{"compound": "SiO2(101) surface (α-cristobalite) bearing 4.9 OH/nm² as single silanols", "system": "reaction O-SiMe2(NMe2)* + H → O-SiMe(NMe2)* + CH4 (ligand's removal by a hydrogen atom; following O-H* + SiMe2(NMe2)2 → O-SiMe2(NMe2)* + HNMe2; the grafted Si is bonded to one O of the surface), 1.63 nm² cell", "method": "transition-state theory on rev-vdW-DF2//r2SCAN+rVV10", "remark": "not checked against measurements", "log10 of the number of barrier crossings per second per free site from the gas at 1 Torr, 100 °C": -7.8, "log10 of the number of barrier crossings per second per free site from the gas at 1 Torr, 200 °C": -5.0, "log10 of the number of barrier crossings per second per free site from the gas at 1 Torr, 300 °C": -3.2, "log10 of the number of barrier crossings per second per free site from the gas at 1 Torr, 400 °C": -2.0}
{"compound": "Cl-covered Si(001)-2×1", "system": "reaction PH3(g) + Cl* → PH2* + HCl(g) (exchange with a surface group; the two bonds swap partners) at a surface Ge atom next to Si, 2.36 nm² cell", "method": "transition-state theory on RPBE//r2SCAN+rVV10", "remark": "not checked against measurements", "log10 of the number of barrier crossings per second per free site from the gas at 1 Torr, 400 °C": -9.1, "log10 of the number of barrier crossings per second per free site from the gas at 1 Torr, 600 °C": -6.4, "log10 of the number of barrier crossings per second per free site from the gas at 1 Torr, 800 °C": -4.7, "log10 of the number of barrier crossings per second per free site from the gas at 1 Torr, 1000 °C": -3.5}
{"compound": "otherwise H-passivated 4H-SiC(000-1)", "system": "reaction N2(g) → N2* (addition to dangling bonds; one N atom bonds to each site) at two neighbouring top atoms (bare C and bare C), 0.98 nm² cell", "method": "transition-state theory on HSE06-D3(BJ)//r2SCAN+rVV10", "remark": "r2SCAN+rVV10 missed its lab check on barriers; a spin crossing wasn't calculated; its electronic state is in doubt", "log10 of the number of barrier crossings per second per free site from the gas at 1 Torr, 1100 °C": 1.1, "log10 of the number of barrier crossings per second per free site from the gas at 1 Torr, 1350 °C": 1.5, "log10 of the number of barrier crossings per second per free site from the gas at 1 Torr, 1600 °C": 1.9}
{"compound": "β-Si3N4(0001) at surface densities of 6.0 Cl nm⁻² and 6.0 NH nm⁻²", "system": "etch step (*N)2(*NH)SiCl + HF(g) → (*N)2(*NH)SiF + HCl(g) (HF replacing Cl), 1.50 nm² cell", "method": "transition-state theory on RPBE//r2SCAN+rVV10", "remark": "r2SCAN+rVV10 missed its lab check on barriers", "decadic logarithm of the barrier-crossing frequency per vacant site in s⁻¹ from the gas at 1 Torr and 25 °C": -28.2, "decadic logarithm of the barrier-crossing frequency per vacant site in s⁻¹ from the gas at 1 Torr and 250 °C": -15.0, "decadic logarithm of the barrier-crossing frequency per vacant site in s⁻¹ from the gas at 1 Torr and 600 °C": -7.9}
{"compound": "H-covered 2×2 GaP(001) surface", "system": "reaction GaCH3(g) + H* → GaH(CH3)* (insertion in a surface bond) at a surface P atom, one H on each dimer, 1.18 nm² cell", "method": "transition-state theory on RPBE//r2SCAN+rVV10", "remark": "not checked against measurements", "log10 of the number of barrier crossings per second per free site from the gas at 1 Torr, 400 °C": -0.5, "log10 of the number of barrier crossings per second per free site from the gas at 1 Torr, 550 °C": 0.1, "log10 of the number of barrier crossings per second per free site from the gas at 1 Torr, 700 °C": 0.5}
{"compound": "mono-H-terminated Si(100)-(2×1) (one H bonded to each dimer atom)", "system": "etch step (*Si)2(*SiH)SiH + NH3(g) → (*Si)(*SiH)SiH(NH2) + *SiH (NH3 breaking the Si-Si back bond), 1.18 nm² cell", "method": "transition-state theory on rev-vdW-DF2//r2SCAN+rVV10", "remark": "r2SCAN+rVV10 missed its lab check on barriers; a higher saddle may lie on the way", "common logarithm of the reaction frequency per free site in s⁻¹ at 25 °C, gas supplied at 1 Torr": -16.6, "common logarithm of the reaction frequency per free site in s⁻¹ at 250 °C, gas supplied at 1 Torr": -8.5, "common logarithm of the reaction frequency per free site in s⁻¹ at 600 °C, gas supplied at 1 Torr": -4.0, "base-10 logarithm of the forward rate constant in s⁻¹ at 25 °C, with the adsorbed state as the initial state": -10.4, "base-10 logarithm of the forward rate constant in s⁻¹ at 250 °C, with the adsorbed state as the initial state": -1.1}
{"compound": "Cl-covered Ge(110)", "system": "reaction SiH2Cl2(g) + Cl* → H* + SiHCl3(g) (exchange with a surface group; the two bonds swap partners) at a surface Ge atom, 1.36 nm² cell", "method": "transition-state theory on rev-vdW-DF2//r2SCAN+rVV10", "remark": "not checked against measurements; includes the strain of a crowded layer", "log10 of the number of barrier crossings per second per free site from the gas at 1 Torr, 300 °C": -13.7, "log10 of the number of barrier crossings per second per free site from the gas at 1 Torr, 400 °C": -11.5, "log10 of the number of barrier crossings per second per free site from the gas at 1 Torr, 500 °C": -9.9, "base-10 logarithm of the rate constant (s⁻¹) at 300 °C, with the adsorbed state as the initial state": -6.2, "base-10 logarithm of the rate constant (s⁻¹) at 400 °C, with the adsorbed state as the initial state": -3.6, "base-10 logarithm of the rate constant (s⁻¹) at 500 °C, with the adsorbed state as the initial state": -1.7}
{"compound": "fluorinated anatase TiO2(101), with 10.3 F per nm²", "system": "ligand transfer F* + TiCl4 → Cl* + TiFCl3, which hands Cl to a top Ti atom (originally bonded to 4 O and 2 F), 1.16 nm² cell", "method": "transition-state theory on HSE06-D3(BJ)//r2SCAN+rVV10", "remark": "r2SCAN+rVV10 missed its lab check on barriers; a lower path may exist", "common logarithm of the reaction frequency per free site in s⁻¹ at 150 °C, gas supplied at 1 Torr": -3.3, "common logarithm of the reaction frequency per free site in s⁻¹ at 250 °C, gas supplied at 1 Torr": -2.5, "common logarithm of the reaction frequency per free site in s⁻¹ at 350 °C, gas supplied at 1 Torr": -1.9, "base-10 logarithm of the forward rate constant in s⁻¹ at 150 °C, with the adsorbed state as the initial state": 1.9, "base-10 logarithm of the forward rate constant in s⁻¹ at 250 °C, with the adsorbed state as the initial state": 3.8, "base-10 logarithm of the forward rate constant in s⁻¹ at 350 °C, with the adsorbed state as the initial state": 5.1}
{"compound": "otherwise H-covered GaN(0001), with one Sc atom in the nearest like top site that isn't bonded to the site", "system": "reaction NH3(g) + CH3* → NH2* + CH4(g) (exchange with a surface group; the molecule's H atom bonds to the surface group's C atom, and the rest of the molecule stays on the surface) at a surface Ga atom, H on three top atoms in four, a neighbouring Ga bears H, 1.05 nm² cell", "method": "transition-state theory on ωB97M-V//r2SCAN+rVV10", "remark": "not checked against measurements; the barrier may be largely the molecule's release from another site; the surface rearranged as it relaxed", "log10 of the number of barrier crossings per second per free site from the gas at 1 Torr, 700 °C": -1.1, "log10 of the number of barrier crossings per second per free site from the gas at 1 Torr, 900 °C": -0.6, "log10 of the number of barrier crossings per second per free site from the gas at 1 Torr, 1100 °C": -0.1, "base-10 logarithm of the rate constant (s⁻¹) at 700 °C, with the adsorbed state as the initial state": 4.6, "base-10 logarithm of the rate constant (s⁻¹) at 900 °C, with the adsorbed state as the initial state": 6.1, "base-10 logarithm of the rate constant (s⁻¹) at 1100 °C, with the adsorbed state as the initial state": 7.1}
{"compound": "α-Al2O3(0001) slab with a fluorinated surface holding 15.3 F per nm²", "system": "ligand transfer F* + HI → I* + HF, which hands I to a top Al atom (originally bonded to 3 O and 3 F), 1.37 nm² cell", "method": "transition-state theory on HSE06-D3(BJ)//r2SCAN+rVV10", "remark": "r2SCAN+rVV10 missed its lab check on barriers; a lower path may exist", "common logarithm of the reaction frequency per free site in s⁻¹ at 150 °C, gas supplied at 1 Torr": -37.6, "common logarithm of the reaction frequency per free site in s⁻¹ at 250 °C, gas supplied at 1 Torr": -29.8, "common logarithm of the reaction frequency per free site in s⁻¹ at 350 °C, gas supplied at 1 Torr": -24.5, "base-10 logarithm of the forward rate constant in s⁻¹ at 150 °C, with the adsorbed state as the initial state": -30.7, "base-10 logarithm of the forward rate constant in s⁻¹ at 250 °C, with the adsorbed state as the initial state": -22.5, "base-10 logarithm of the forward rate constant in s⁻¹ at 350 °C, with the adsorbed state as the initial state": -16.9}
{"compound": "pristine amorphous HfO2 surface", "system": "etch step *Hf + *OH + HF(g) → *Hf-F + H2O(g) (HF turning OH into H2O; once the site has reacted with 1 HF), 1.19 nm² cell", "method": "transition-state theory on HSE06-D3(BJ)//r2SCAN+rVV10", "remark": "not checked against measurements; one patch of a glass that a learned potential made; the products lie above the transition state", "common logarithm of the reaction frequency per free site in s⁻¹ at 600 °C, gas supplied at 1 Torr": 4.3, "base-10 logarithm of the forward rate constant in s⁻¹ at 25 °C, with the adsorbed state as the initial state": 10.2, "base-10 logarithm of the forward rate constant in s⁻¹ at 250 °C, with the adsorbed state as the initial state": 11.2, "base-10 logarithm of the forward rate constant in s⁻¹ at 600 °C, with the adsorbed state as the initial state": 11.6}